SnS2, sheet by PBE0@PBE -> computed band gap 3.16 eV
L10 FePd (space group P4/mmm), at 10 GPa by AM05 -> computed band gap 0.00 eV
Mo (space group #229), +2.4% biaxial strain in (001), no Poisson relaxation by rSCAN -> computed band gap 0.00 eV; vs lab value: unstrained Mo (Im-3m): band gap = 0 eV (a metal, no gap)
SnPI (space group #8), shear strain of +1.12% between the [010] and [001] directions by PBE+D3 -> computed band gap 0.47 eV
VSe2 (space group #164), using the HfSe2 cell parameters by HSE06 hybrid DFT -> computed band gap 0.00 eV
cubic GaN, pressurized to 8 GPa by GW (G₀W₀@PBE) -> computed band gap 3.06 eV; vs lab value: GaN (cubic, F-43m) at ambient pressure: band gap = 3.3 eV
In3GaTe2Se2 (space group #22), pressurized to 4.5 GPa by mBJ -> computed band gap 0.00 eV
layered LiNbO2, -0.5% biaxial strain parallel to (0001) by GW (G₀W₀@PBE) (remark: doubtful: the step to a band edge, which was taken from another method's bands, may not hold here) -> computed band gap 2.41 eV
ZnSnO2 (space group #99) by DFT-LDA -> computed band gap 1.40 eV
defect chalcopyrite CdGa2Te4 (space group #82), +2% biaxial strain parallel to (100) by PW91 -> computed band gap 1.06 eV
In2O3 (space group C2/m) by DFT (PBE) -> computed band gap 0.74 eV; vs lab value: In2O3 (cubic, Ia-3): band gap = 2.8 eV (direct)
PdZnPb8 (space group C222), +0.8% biaxial strain in the (010) plane by DFT (PBEsol) -> computed band gap 0.00 eV
Ba2HfZrO6 (space group #123), pressurized to 1.5 GPa by DFT-LDA -> computed band gap 3.24 eV
ZrNi (space group P-6m2), at 7.5 GPa by DFT (PBE) -> computed band gap 0.00 eV; vs lab value: ZrNi (CrB type, Cmcm) at ambient pressure: band gap = 0 eV (a metal, no gap)
GeSi9 (space group #160) by GFN1-xTB (tight binding) -> computed band gap 0.35 eV
ice VIII (H2O) by HSE06@PBE -> computed band gap 7.28 eV; vs lab value: H2O (ice, P63/mmc): optical gap = 7.4 eV (ultraviolet absorption edge)